MoZnN2 in P6_3mc, carriers: both by HSE06 -> hole Fermi surface complexity factor (HSE06) 1, assured hole complexity factor calculated with the HSE06 hybrid functional 1, min[E_VB1(k) − E_VB2(k)] for the top two valence bands near the VBM (HSE06) 1.33 eV